We ran PBEsol on a (101) film of La2PdGa10 (about 13 Å thick (on the ordered crystal's own axes)) and found that its computed electronic band gap is 0.00 eV. When La incorporated on the Ti sublattice (7-fold site) in Ti$_{5}$Se$_{4}$ (No. 87) (20% La) is calculated with r2SCAN+SOC, the near-Fermi-level density of states (DOS, window half-width ≈ 0.4 eV) is 0.883 states/eV per atom.